Calculations on δ-molybdenum mononitride (P6<sub>3</sub>mc) (-0.5% [0001] uniaxial strain) with DFT (PBE) yield an average strain perpendicular to the loading direction of 0.161 %.
Calculations on ordered AlAs<sub>0.5</sub>P<sub>0.5</sub> (P-4m2) (+3% [001] uniaxial strain) with DFT-LDA yield an average strain perpendicular to the loading direction of -0.968 %.
Calculations on ordered BTa<sub>0.5</sub>Nb<sub>0.5</sub>O<sub>4</sub> (I-4m2) (-1% [110] uniaxial strain) with DFT-LDA yield an average strain perpendicular to the loading direction of 0.328 %.
With DFT (PBEsol), we obtain for ordered Ga<sub>0.5</sub>Al<sub>0.5</sub>P (P3m1) (+1% [1-100] uniaxial strain) an average strain perpendicular to the loading direction of -0.238 %.
Calculations on AlBAs2 (R3m) (-1.5% uniaxial strain along [0001]) with DFT-LDA yield an average strain perpendicular to the loading direction of 0.338 %.
Calculations on IrPd2NiGe2 (P-4m2) (+1.6% uniaxial strain along [001]) with DFT (PBE) yield an average strain perpendicular to the loading direction of -0.592 %.
Calculations on NbAl5 (P6322) (+1.6% uniaxial strain along [0001]) with DFT (PBE) yield an average strain perpendicular to the loading direction of -0.509 %.
With PBE+D3(BJ), we obtain for SnMoS<sub>4</sub> (P-6m2) (+4.5% [0001] uniaxial strain) an average strain perpendicular to the loading direction of -0.114 %.